First-principles data

Q: What does r2SCAN give for orthorhombic ScPtZn4 (Pmma)?
A: The E_f is -0.5 eV/atom.

Q: What does r²SCAN+U give for orthorhombic Mn3Fe2O8 (Pmn21)?
A: The E_f is -1.8 eV/atom.

Task: estimate the r2SCAN result for orthorhombic Ru2HfSi (Cmcm).
Answer: E_f -0.8 eV/atom

Q: What does r²SCAN+rVV10 give for PdZrTe2 (P21/c)?
A: The E_f is -0.9 eV/atom.

Q: What does r2SCAN give for tetragonal BaAg6Sn2 (P4/mmm)?
A: The E_f is -0.2 eV/atom.

Task: estimate the r²SCAN+rVV10 result for monoclinic C7H11NO4 (P21).
Answer: E_f -0.4 eV/atom

Task: estimate the r²SCAN+rVV10 result for orthorhombic Tl3Br2Cl (Immm).
Answer: E_f -1.0 eV/atom

Q: What does r2SCAN give for Y3MgAl8 (R3m)?
A: The E_f is -0.4 eV/atom.

Q: What does r²SCAN+rVV10 give for orthorhombic NaPu2Te3 (Immm)?
A: The E_f is -1.4 eV/atom.

Task: estimate the r²SCAN+rVV10 result for monoclinic Rb2U2ZrS6 (C2/m).
Answer: E_f -1.8 eV/atom

Q: What does r2SCAN give for Mg2Zn (I4/mcm)?
A: The E_f is -0.1 eV/atom.

Q: What does r²SCAN+rVV10 give for monoclinic PbHgCl4 (C2/c)?
A: The E_f is -1.1 eV/atom.

Q: What does r²SCAN+rVV10 give for triclinic C10H23NOZn (P-1)?
A: The E_f is -0.2 eV/atom.

Task: estimate the r2SCAN result for hexagonal Zr2V3Si (P63/mmc).
Answer: E_f -0.3 eV/atom

Task: estimate the r2SCAN result for monoclinic Ba4SrAu4 (C2/m).
Answer: E_f -0.7 eV/atom

Q: What does r2SCAN give for orthorhombic ScPdAl (Pnma)?
A: The E_f is -0.9 eV/atom.

Q: What does r2SCAN give for trigonal InTiSbO6 (P-31c)?
A: The E_f is -2.2 eV/atom.

Q: What does r2SCAN give for monoclinic Hf8MnNi2 (C2/m)?
A: The E_f is -0.1 eV/atom.

Q: What does r2SCAN give for monoclinic Pd8Cu2In (C2/m)?
A: The E_f is -0.2 eV/atom.

Q: What does r2SCAN give for BaPt2InSn (P21/m)?
A: The E_f is -0.8 eV/atom.

Task: estimate the r2SCAN result for tetragonal Zr2NbIn (P4/mmm).
Answer: E_f -0.2 eV/atom

Q: What does r2SCAN give for Ti2RuAl3 (P63/mmc)?
A: The E_f is -0.5 eV/atom.

Q: What does r2SCAN give for monoclinic MgAg4Sn (C2/m)?
A: The E_f is -0.1 eV/atom.

Task: estimate the r2SCAN result for tetragonal La2Pt3GaGe4 (P-4m2).
Answer: E_f -0.9 eV/atom

Task: estimate the r²SCAN+rVV10 result for CsInTe2 (C2/c).
Answer: E_f -0.9 eV/atom

Q: What does r2SCAN give for orthorhombic La3Y3Au4 (Amm2)?
A: The E_f is -0.7 eV/atom.

Q: What does r2SCAN give for monoclinic Ni8Si2P (C2/m)?
A: The E_f is -0.4 eV/atom.

Task: estimate the r2SCAN result for hexagonal LaCo3SiB (P6/mmm).
Answer: E_f -0.4 eV/atom

Task: estimate the r2SCAN result for UZr4N5 (I4/m).
Answer: E_f -1.9 eV/atom

Q: What does r2SCAN give for Sr4RhBi (C2/c)?
A: The E_f is -0.5 eV/atom.

Q: What does r2SCAN give for tetragonal AgZn2F6 (P42/mnm)?
A: The E_f is -2.1 eV/atom.

Task: estimate the r2SCAN result for tetragonal LaFeSi (P4/nmm).
Answer: E_f -0.5 eV/atom